Simulation summary

phosphorus jump along Si(IV)-O-Si(IV) in amorphous SiO2 model A (across bridge 2, Si-O-Si bond angle of 123°) by PET-MAD (a learned potential) -> energy change in the hop -0.0403 eV, migration barrier 1.23 eV
beryllium diffusion via the O–Si⁴⁺–O path around site 8 (∠Si–O–Si = 129° and 139°) in Si(110)/SiO2 interface model B by PET-MAD (a learned potential) -> energy change in the hop -0.0414 eV, migration barrier 0.903 eV
B migration along Si²⁺-O-Si⁴⁺ at the Si(001)/SiO2 interface (model B, across site 21, Si-O-Si angle 150°) by r²SCAN (VASP, relaxed) -> energy change in the hop 0.269 eV, migration barrier 0.269 eV
oxygen diffusion along O–Si⁴⁺–O around site 5 in model B of the Si(001)/SiO2 interface (Si–O–Si bond angles of 125° and 134°) by PET-MAD (a learned potential) -> energy change in the hop -0.628 eV, migration barrier 0.354 eV
O hopping along CH2(for O)-Si⁴⁺-O at a Si(001)/SiO2 interface, model B (around 15: Si-O-Si 143° and 135°) at -1.5% strain with charge +1 by PET-MAD (a learned potential) -> energy change in the hop 4.28 eV, migration barrier 4.28 eV
Si hopping along Si³⁺-O-C(for Si⁴⁺) at a Si(110)/SiO2 interface, model A (across 18: Si-O-Si 143°) by PET-MAD (a learned potential) -> energy change in the hop -1.53 eV, migration barrier 0.865 eV
one carbon atom migrating via the Si⁰–Si⁺¹–O pathway (entry 75, with a 2.45 Å Si–Si bond and a 151° Si–O–Si angle) at the model A interface between (111) silicon and SiO2 at a strain of -6.0% by PET-MAD (a learned potential) -> energy change in the hop 3.04 eV, migration barrier 3.21 eV
As hopping along Si³⁺-O-Si³⁺ at a Si(111)/SiO2 interface, model A (across 36: Si-O-Si 152°) at +6.0% strain by PET-MAD (a learned potential) -> energy change in the hop -0.0687 eV, migration barrier 0.776 eV
S hopping along Si⁴⁺-CH2(for O)-Ge(for Si⁴⁺) in amorphous SiO2, model B (across 1: Si-O-Si 114°) at -2.1% strain by PET-MAD (a learned potential) -> energy change in the hop 0.0493 eV, migration barrier 3.07 eV
Al hopping along O-Si⁴⁺-NH(for O) in amorphous SiO2, model A (around 79: Si-O-Si 137° and 138°) at -4.0% strain by r²SCAN (VASP, on a learned potential's structure) -> energy change in the hop 1.37 eV, migration barrier 1.37 eV
carbon migrating along a path of two O-substituting CH2 units joined by Si⁴⁺ at the interface between (110) silicon and SiO2 (model D, around site 30, with Si–O–Si angles of 158° and 127°) by PET-MAD (a learned potential) -> energy change in the hop 3.63 eV, migration barrier 5.18 eV
Si hopping along Si⁰-Si³⁺-O at a Si(001)/SiO2 interface, model A (entry 1: Si-Si 2.39 Å, Si-O-Si 118°) at +4.2% strain by PET-MAD (a learned potential) -> energy change in the hop 1.76 eV, migration barrier 1.86 eV